First-principles data

Crystal  Case  Functional  Remark  Thermodynamically stable charge state for all Fermi levels in the Si0.75Ge0.25 gap [e]
interstitial O near the interface of SiO2 on Si0.75Ge0.25(001) strained to Si  0.1 Å into the Si0.75Ge0.25 from interface 1, bonded to 2 Si at charge 0, bonded to 2 Si at charge -2  HISS  one site in one model; shallow levels aren't counted  0.00
Si dangling bond (backed by two Si and one Ge) with added NH2 near the interface of HfO2/SiO2 on Si0.75Ge0.25(001) strained to Si  depth 0.5 Å in Si0.75Ge0.25 from interface 1, upper Si0.75Ge0.25(001)/SiO2 interface  HISS  one site in one model; shallow levels aren't counted; a lower structure may be missing; its depth differs with its charge  0.00
In on Si's site near the interface of pseudomorphic Si0.75Ge0.25 on Si(001)  3.4 Å deep in Si, measured from interface 1  r2SCAN  one site in one model; shallow levels aren't counted  -1